DFT results

rocksalt ScN (No. 225); PW91; density of states N(E) averaged over approximately E_F ± 0.2 eV 0.019 states/eV per atom
A15 GaV3 (No. 223), AFM, alternating (111) planes; WC; density of states N(E) averaged over approximately E_F ± 0.2 eV 1.901 states/eV per atom; largest single-site spin moment (m_max) 0.001 Bohr magnetons
C15 Laves phase BaPd2 (Fd-3m), +2.4% biaxial strain in the (001) plane; DFT-LDA (remark: doubtful); density of states N(E) averaged over approximately E_F ± 0.2 eV 0.233 states/eV per atom
Al3Zr4 (No. 191); DFT-LDA; density of states N(E) averaged over approximately E_F ± 0.2 eV 0.533 states/eV per atom